crystal  symmetry  system  theory  remark  m_e* [m0]
C14H14N4O4  P-1  -  HSE06+D3(BJ)  doubtful  3.57
ordered Sr₀.₅Ca₀.₅Y₂O₄  F4̄3m  biaxially strained by -2.4% in the (001) plane, cell otherwise fixed  PBEsol  -  0.68
Ga7AlTe2Se6  P3m1  +2% uniaxial strain along [1-100]  r2SCAN+D3(BJ)  -  0.43
K2TeI6  R-3  -  rVV10  -  0.55
BeMn₂Se₂Te  P3m1  -  r²SCAN  not the ground state  2.24
BeAs₂  C2/c  (001) biaxial strain, ε = -1.6%  LAK  doubtful  0.41
TiAgF6  P-1  -  PBEsol  doubtful: the gap is so narrow that the bands may be inverted  1.51
C₈H₄N₂Se₂  P2₁/c  at the lattice parameters of C₈H₄N₂S₂  LDA  doubtful  6.04
Al₄ZrGeS₁₀  Amm2  (100) biaxial strain, ε = +1%  PBEsol  doubtful  0.39
BaGa₂Se₄  Cccm  (010) biaxial strain, ε = +2.25%  vdW-DF2  -  0.42
ordered Hg₀.₅Cd₀.₅S  R3m  at the lattice parameters of HgZnS₂  PBEsol+D3(BJ)  -  0.05
C₃₂H₂₆P₂O₄  P1̄  -  LDA  -  2.03
PbZrO₃ (PZO)  R3̄  -  PBEsol  -  0.95
ZrMo₂S₈  P3̄m1  -  r²SCAN  -  0.71
La₂SnBr₂  R3̄m  -  r2SCAN+D3(BJ)  -  0.39
Cd₂LuSbO₆  C2/m  at the lattice parameters of Ca₂LuSbO₆  r²SCAN  -  0.25